Y-Tl compound Y3Tl [Pm-3m, cubic], (111)-plane biaxial strain: +1.5%, cell clamped out of plane by HSE06 → DOS within ~0.2 eV of EF 1.389 states/eV per atom, Fermi velocity averaged over the Fermi surface 2.552 10⁵ m/s, total energy per atom referenced to zero strain 3.787 meV/atom, mean in-plane stress (negative in compression) 1.542 GPa
Fe6CN2 [P-31m, trigonal], P = 15 GPa by SOGGA → DOS within ~0.2 eV of EF 1.072 states/eV per atom, spin polarisation of the electronic states near the Fermi level -40.42 %, largest single-site spin moment (m_max) 1.221 Bohr magnetons
Ni-Cu-Sn compound NiCu5Sn2 [Pmm2, orthorhombic], same cell size and shape as AgCu5Sn2 by TPSS → DOS within ~0.2 eV of EF 0.387 states/eV per atom
W-Mo compound W5Mo4 [I4/mmm, tetragonal], ε_[110] = +1.5%, uniaxial by PBEsol → DOS within ~0.2 eV of EF 0.520 states/eV per atom, total energy per atom referenced to zero strain 4.071 meV/atom, uniaxial stress (+ tensile, − compressive) 5.531 GPa
ZrCoGa5 [P4/mmm] by HSE06 → DOS within ~0.2 eV of EF 0.271 states/eV per atom
CaRhFeAsP [Imm2, orthorhombic] by LDA (remark: doubtful: it relaxed to a cell whose proportions differ from the given one's by over 8%) → DOS within ~0.2 eV of EF 0.473 states/eV per atom
cesium tungsten iodide Cs2WI6 [Fm-3m, cubic] by PBEsol → DOS within ~0.2 eV of EF 1.076 states/eV per atom, GH 6.59 GPa, VRH-averaged elastic modulus E 16.85 GPa, stiffness matrix element C11 18.48 GPa, stiffness matrix element C12 9.84 GPa, stiffness matrix element C44 8.75 GPa
La-Pt-Zn-Pd compound La4PtZn2Pd [Pmm2, orthorhombic], same cell size and shape as La4PtNi2Pd by HSE12s → DOS within ~0.2 eV of EF 0.884 states/eV per atom
Co-Au-Sn compound Co2AuSn [P4/mmm, tetragonal], (100) in-plane biaxial strain of -2% by PBEsol+SOC → DOS within ~0.2 eV of EF 0.830 states/eV per atom, largest single-site spin moment (m_max) 0.648 Bohr magnetons, maximum absolute site-resolved orbital moment m_orb 0.026 Bohr magnetons
Ta-Rh compound Ta5Rh [Cmmm, orthorhombic], ε_[100] = +2%, uniaxial by BEEF-vdW (remark: doubtful: the average over energy may be far from the value at the Fermi level itself, and can even change the other way) → DOS within ~0.2 eV of EF 0.761 states/eV per atom
LuRu2GeSi [I4mm] by vdW-DF-cx → DOS within ~0.2 eV of EF 0.530 states/eV per atom
Lu3PtAu2 [P4/mmm] by PBEsol → DOS within ~0.2 eV of EF 0.532 states/eV per atom
ordered Mg0.5Zn0.5Ti2Ag [R-3m, rhombohedral] by r2SCAN → DOS within ~0.2 eV of EF 0.748 states/eV per atom, spin polarisation of the electronic states near the Fermi level -23.91 %, GH 26.51 GPa, VRH-averaged elastic modulus E 73.27 GPa, stiffness matrix element C11 190.3 GPa, stiffness matrix element C12 83.35 GPa
Y-Sc-Pd compound YSc2Pd3 [P4/mmm, tetragonal], P = 5 GPa by r2SCAN → DOS within ~0.2 eV of EF 0.592 states/eV per atom
ordered CdSe0.5Te0.5 [P4/nmm, tetragonal] by r2SCAN → DOS within ~0.2 eV of EF 0.218 states/eV per atom
scandium carbide Sc2C [P-3m1, trigonal], P = 16 GPa by LDA → DOS within ~0.2 eV of EF 0.876 states/eV per atom, Fermi velocity averaged over the Fermi surface 1.994 10⁵ m/s
cobalt palladium platinum sulfide CoPd2PtS6 [R-3, rhombohedral] by HISS → DOS within ~0.2 eV of EF 0.312 states/eV per atom
barium cerium cobalt oxide BaCeCo2O6 [P4/mmm, tetragonal] by PBEsol → DOS within ~0.2 eV of EF 0.849 states/eV per atom, spin polarisation of the electronic states near the Fermi level -69.49 %
gold tantalum sulfide AuTaS3 [Cmcm, orthorhombic], P = 12 GPa by r2SCAN → DOS within ~0.2 eV of EF 0.046 states/eV per atom
Cr-Ni compound CrNi3 [Pmmn, orthorhombic] by r2SCAN → DOS within ~0.2 eV of EF 1.091 states/eV per atom, spin polarisation of the electronic states near the Fermi level 52.58 %, largest single-site spin moment (m_max) 1.859 Bohr magnetons
nickel gold oxide Ni3AuO [Pm-3m, cubic] by r2SCAN+rVV10 → DOS within ~0.2 eV of EF 1.087 states/eV per atom
Fe-Pt-Ni compound Fe4PtNi3 [C2/m, monoclinic] by r2SCAN → DOS within ~0.2 eV of EF 0.554 states/eV per atom, spin polarisation of the electronic states near the Fermi level -53.67 %, largest single-site spin moment (m_max) 2.967 Bohr magnetons
zirconium sulfide ZrS [P4/nmm, tetragonal], (110) in-plane biaxial strain of -1.5% by r2SCAN → DOS within ~0.2 eV of EF 0.633 states/eV per atom, Fermi velocity averaged over the Fermi surface 4.902 10⁵ m/s, total energy per atom referenced to zero strain 8.182 meV/atom, mean in-plane stress (negative in compression) -4.981 GPa
Gd-Ni-Pd-In compound GdNiPd3In [R3m, rhombohedral] by MGGAC → DOS within ~0.2 eV of EF 0.502 states/eV per atom, spin polarisation of the electronic states near the Fermi level 19.64 %, largest single-site spin moment (m_max) 6.897 Bohr magnetons